Calculated properties

| crystal | space group | case | theory | remark | result | measured |
|---|---|---|---|---|---|---|
| NpNi2Ge2 | I4/mmm | - | PBEsol | not the ground state | volume 15.6 Å³ per atom | - |
| monoclinic In$_3$La$_2$Se$_6$Y | C2/m | - | HSE12s | - | mean electron effective mass 0.61 electron masses | - |
| orthorhombic BrI$_2$Ti | Ama2 | ε = +3% along [010], all other strain components zero | vdW-DF-cx | - | calculated band gap 0.00 eV | - |
| orthorhombic Ni$_6$Pd$_2$SbSn$_3$ | Pmm2 | uniaxially strained by -0.5% along [001] | SevenNet-l3i5 (machine-learned potential) | - | energy relative to the unstrained cell 0.146 meV/atom; uniaxial stress, positive in tension -0.567 GPa | - |
| trigonal Li$_7$Pt$_2$ | P-31m | - | BEEF-vdW | - | density of states within about 0.2 eV of the Fermi level 0.437 states/eV per atom | - |
| Hf5C4O | R-3m | on the lattice of Ti5C4O | PBEsol | - | density of states within about 0.2 eV of the Fermi level 0.242 states/eV per atom; shear modulus (Hill average) 274.5 GPa; Young's modulus (Hill average) 700.4 GPa; elastic constant C11 880.6 GPa; elastic constant C12 296.2 GPa; elastic constant C13 394.0 GPa | - |
| hexagonal CePt$_2$Zn$_3$ | P6/mmm | - | MS1 | doubtful: it includes the strain energy of another functional's geometry | formation energy -0.70 eV per atom | - |
| tetragonal CuGa$_2$Mn | P4/mmm | - | PBEsol | - | lowest optical phonon at the zone centre (negative if imaginary) 99.86 cm⁻¹ | - |
| tetragonal AsNi$_5$Pb | P4/mmm | keeping the Ni$_5$GeAs lattice | HSE06 | - | density of states within about 0.2 eV of the Fermi level 0.334 states/eV per atom | - |
| trigonal S$_4$TiV | P-3m1 | keeping the HfVS$_4$ lattice | MS-B86bl | - | density of states within about 0.2 eV of the Fermi level 0.331 states/eV per atom; spin polarisation near the Fermi level 90.58 %; largest spin moment on one atom 1.324 μB | - |
| tetragonal Bi$_3$Ca$_7$O$_2$ | I4/mmm | ε$_{biax}$ = +1.6% in the (001) plane | LDA | - | density of states within about 0.4 eV of the Fermi level 0.501 states/eV per atom | - |
| monoclinic AlN$_8$ScY$_6$ | P2/m | - | SevenNet-l3i5 (machine-learned potential) | without LO-TO splitting | highest zone-center phonon frequency 587 cm⁻¹ | - |
| rhombohedral BaCu$_2$Ni | R3m | - | r2SCAN | - | density of states within about 0.2 eV of the Fermi level 0.548 states/eV per atom; mean Fermi velocity 5.054 10⁵ m/s | - |
| rhombohedral Au$_2$PSe | R-3m | - | rVV10 | - | density of states within about 0.2 eV of the Fermi level 0.462 states/eV per atom; mean Fermi velocity 8.075 10⁵ m/s | - |
| CoPt4Zn | P4/mmm | - | rVV10 | - | longitudinal speed of sound in a polycrystal 4.246 km/s; transverse speed of sound in a polycrystal 2.114 km/s; elastic Debye temperature 286.5 K | - |
| monoclinic IrLa$_2$NiRu$_2$ | C2/m | - | RPA@r2SCAN | - | formation energy -0.29 eV per atom | - |
| tetragonal Cr$_2$O$_8$PbSr | I-4m2 | keeping the SrCaCr$_2$O$_8$ lattice | HSE06 | - | calculated band gap 3.49 eV | - |
| monoclinic C$_2$CoGd | Cc | - | rMS-RPBEl | - | density of states within about 0.2 eV of the Fermi level 0.265 states/eV per atom; spin polarisation near the Fermi level 22.21 %; largest spin moment on one atom 6.840 μB | - |
| cubic O$_3$PrV | Pm-3m | - | r2SCAN | - | net magnetic moment 0.80 μB per atom | - |
| tetragonal Au$_3$Nb$_5$ | P4/mmm | - | HSE06 | without LO-TO splitting | highest zone-center phonon frequency 250 cm⁻¹ | - |
| tetragonal CdO$_4$Zn$_3$ | P-4m2 | - | r2SCAN | - | hole mass (harmonic mean over directions) 0.377 m_e | - |
| 3R-MoS$_2$ | - | - | r2SCAN+rVV10 | - | mean electron effective mass 0.62 electron masses | MoS2 (P63/mmc): electron mass 0.85 m_e (approximate, electron-doped surface layer, density of order 1e13 cm-2, ARPES) |
| rhombohedral C$_3$TaW$_2$Zr | R3m | - | PBEsol | - | formation energy -0.28 eV per atom | - |
| tetragonal CdCuO$_2$ | I-42d | - | HSE06 | - | largest spin moment on one atom 0.628 μB | - |
| orthorhombic AlCoGaLa | Cmc2$_1$ | keeping the YCoAlGa lattice | AM05+U+SOC | - | density of states within about 0.2 eV of the Fermi level 0.529 states/eV per atom | - |
| trigonal Mg$_2$TlY$_3$ | P-3m1 | - | SevenNet-l3i5 (machine-learned potential) | - | bulk modulus 46 GPa | - |
| hexagonal LaPt | P6$_3$/mmc | - | r2SCAN | - | bulk modulus 87 GPa | - |
| tetragonal AuBa$_2$CoN | P4/mmm | - | PBEsol | - | bulk modulus 69 GPa | - |
| trigonal FeO$_6$Sb$_2$ | P-31m | P-31m configuration, 67% heteroatomic pairs | r2SCAN | - | calculated band gap 0.00 eV | - |
| triclinic Se$_6$SnTe$_2$Zr$_3$ | P1 | - | rev-vdW-DF2 | - | volume 27.8 Å³ per atom | - |
| orthorhombic FeIrZn$_6$ | Pmm2 | - | r2SCAN | not the ground state | density of states within about 0.2 eV of the Fermi level 0.372 states/eV per atom; spin polarisation near the Fermi level -32.35 %; shear modulus (Hill average) 54.26 GPa; Young's modulus (Hill average) 143.3 GPa; largest spin moment on one atom 2.708 μB; Poisson's ratio (Hill average) 0.320 | - |
| monoclinic CrMg$_2$O$_6$Sc | C2/m | - | r2SCAN | - | mean distance from the Cr site to its 6 nearest neighbours 1.876 Å | - |